Formula & System & Theory & Remark & Specific resistance for spin-up electrons [fΩ m²] & Spin-down RA product [fΩ m²] \\
\hline
TaN (32-54) twin boundary (WC type) & - & r2SCAN + Landauer transport & this method missed its lab check on pure metals' clean boundaries; sensitive to the cell, as the crystal has few channels & 69.4 & 72.5 \\
Co impurity at the Σ19 (331)/[1-10] symmetric tilt boundary of fcc Cu & substitutional solute on the Cu site, 0.9 atoms nm⁻² & PBEsol + Landauer transport & the same calculation in r2SCAN missed its lab check on pure metals' clean boundaries; the solute hardly binds there; the solute's site lies off the boundary plane; what a magnetic solute adds depends strongly on the functional; may not be converged & 0.513 & 0.824 \\
Co at the (11-23)[1-100] symmetric tilt grain boundary in hcp Ru & substituting for Ru, 1.21 solute atoms per nm² & LDA + Landauer transport & the same calculation in r2SCAN missed its lab check on pure metals' clean boundaries; what a magnetic solute adds depends strongly on the functional; the functionals differ on the solute's moment; may not be converged; its magnetic state is unsure & 1.25 & 1.25 \\
Co occupying the Ru sublattice at the Σ9 (221)[1-10] symmetric tilt boundary of CsCl-structured RuAl & number of solute atoms per unit GB area = 1.25 nm⁻² & PBEsol + Landauer transport & the same calculation in r2SCAN missed its lab check on pure metals' clean boundaries; what a magnetic solute adds depends strongly on the functional; may not be converged & 1.99 & 1.74 \\
Mn substituting for Al at the Σ5 (310)[001] symmetric tilt grain boundary in θ-CuAl2 & number of solute atoms per unit GB area = 2.2 nm⁻² & LDA + Landauer transport & the same calculation in r2SCAN missed its lab check on pure metals' clean boundaries; may include another fault beside the boundary; what a magnetic solute adds depends strongly on the functional; may not be converged & 1.15 & 1.47 \\
Mn substituting for Al at the Σ11 (113)[1-10] symmetric tilt grain boundary in L12 Al3Sc & 0.9 solute atoms per nm² & PBEsol + Landauer transport & the same calculation in r2SCAN missed its lab check on pure metals' clean boundaries; what a magnetic solute adds depends strongly on the functional; may not be converged & 3.20 & 3.41 \\